La6Sc2SO (space group Fm-3m) | DFT (PBEsol) (remark: doubtful: the cell and its end members may not have kept one structure) | enthalpy of mixing ΔH_mix from the Pm-3m end members La3ScO and La3ScS: -7.808 meV per atom